Calculated properties

Within DFT-HSE06, Al-site C (C$_{Al}$) in wurtzite aluminium nitride (P6$_3$mc) (charge -2, spin 1/2, about Cs symmetry, nucleus: N with 4 Al at 1.80 to 2.16 Å, 2.78 Å from the atom with the most spin) (remark: this charge is never the stable one) is found to have an a$_{iso}$(¹⁴N) of 12.6 MHz, a nitrogen-14 anisotropic hyperfine parameter (A∥ − a)/2 of 2.45 MHz, a C$_Q$(¹⁴N) of -0.47 MHz, an electric field gradient asymmetry parameter of 0.20, a spin-up minus spin-down electron count in the atom's Voronoi cell of 0.047 electrons and an atomic s spin population ρ$_s$ (PAW sphere) of 0.005 electrons. Within DD-PBE0 on HSE06 geometries, the Ge-O pair (Ge$_{Si}$–O$_{i}$) in β-trisilicon tetranitride (charge -1, spin 1/2, about C1 symmetry, nucleus: N with 3 Si at 1.74 to 1.75 Å, 2.54 Å from the atom with the most spin) (remark: this charge is never the stable one) is found to have an a$_{iso}$(¹⁴N) of 5.21 MHz, a nitrogen-14 anisotropic hyperfine parameter (A∥ − a)/2 of 3.19 MHz, a C$_Q$(¹⁴N) of -2.41 MHz and a spin-up minus spin-down electron count in the atom's Voronoi cell of 0.052 electrons. The O-vacancy pair (O$_{N}$–v$_{Ga}$) in wurtzite gallium(III) nitride (P6$_3$mc) (charge 0, spin 1, about Cs symmetry, nucleus: N with 3 Ga at 1.92 to 1.93 Å, with the most spin, mean of 2 alike) was studied in DD-PBE0 on HSE06 geometries (remark: the ground state is unsure), where its a$_{iso}$(¹⁴N) equals 16.5 MHz, its nitrogen-14 anisotropic hyperfine parameter (A∥ − a)/2 equals 18.4 MHz, its C$_Q$(¹⁴N) equals 3.90 MHz and its spin-up minus spin-down electron count in the atom's Voronoi cell equals 0.803 electrons. Within DD-PBE0 on HSE06 geometries, a nitrogen–silicon divacancy (v$_{N}$–v$_{Si}$) in sinoite (disilicon dinitride oxide) (charge +1, spin 1, about C1 symmetry, nucleus: N with 1 N at 1.40 Å and 2 Si at 1.87 to 1.93 Å, 3.67 Å from the atom with the most spin) is found to have an a$_{iso}$(¹⁴N) of 10.7 MHz, a nitrogen-14 anisotropic hyperfine parameter (A∥ − a)/2 of 11.1 MHz, a C$_Q$(¹⁴N) of 4.11 MHz and a spin-up minus spin-down electron count in the atom's Voronoi cell of 0.413 electrons.